Compound  Symmetry  Theory  Remark  Bulk modulus [GPa]
monoclinic CdSc2In  C2/m  PET-MAD-S 1.6 (machine-learned potential)  -  66
tetragonal Ti2MoGa2  P4/mbm  SevenNet-0 (machine-learned potential)  doubtful: the cell is unstable against strain in DFT  150
hexagonal Ag4Zn3  P6/mmm  HISS  -  86
monoclinic Li2SnS3  Cc  SevenNet-0 (machine-learned potential)  -  26